DFT results

## a free-standing (110) film of 6 cation layers cut from tetragonal (P42/nmc) ZrO2, indexed on a 3.6 × 3.6 × 5.2 Å cell, with 2 × (O replaced by 2 F) on each face per 26 Å² cell
one-shot HSE06 on r2SCAN+rVV10 orbitals and geometries results
remark: not checked against measurements; the bare film is only metastable; it may have no barrier to the lower form; only metastable
reaction energy relative to the bare film per O replaced by 2 F, consuming HF and releasing H<sub>2</sub>O (negative if favorable): -2.593 eV
ΔIP vs. bare film (bulk VBM reference, mean of both surfaces): 0.15 eV